DFT results

Y2CoP [#194] by DFT (r2SCAN) → net magnetic moment μ 0.0 μB/atom